{"formula": "α-cristobalite SiO2(101) with 4.9 single silanols per nm²", "case": "reaction B-O-H* + Ti(OMe)4 → B-O-Ti(OMe)3* + MeOH (next cycle's ligand exchange; following O-H* + BCl3 → O-BCl2* + HCl and then O-BCl2* + H2O → O-BCl(OH)* + HCl and then O-BCl(OH)* + H2O → O-B(OH)2* + HCl; the grafted B is bonded to one O of the surface), 1.63 nm² cell", "xc": "r2SCAN+rVV10", "slab HOMO energy vs. vacuum after reaction (any gas-phase product removed) [eV]": -6.90, "vacuum-referenced LUMO level of the slab after the step and desorption of any gaseous product [eV]": -2.49, "μ_after − μ_before for the surface in this step (per cell, outward component, without any gaseous product) [e Å]": 0.27}